GFN1-xTB (tight binding) gives rock-salt InN (Fm-3m) (+1.6% uniaxial strain along [001], other dimensions held) a lowest zone-center optical phonon frequency (negative if imaginary) of 218.9 cm-1.

SevenNet-0 (machine-learned potential) gives TaNbP2 (P3m1) (remark: doubtful: it relaxed to a cell whose proportions differ from the given one's by over 8%) a lowest zone-center optical phonon frequency (negative if imaginary) of -39.07 cm-1.

PBE+U predicts that an atomically thin sheet of CdCl₂ (cadmium chloride) has a lowest zone-center optical phonon frequency (negative if imaginary) of 114.5 cm-1.

SevenNet-0 (machine-learned potential) gives AlCd2InO5 (P63/mmc) a lowest zone-center optical phonon frequency (negative if imaginary) of -114.7 cm-1.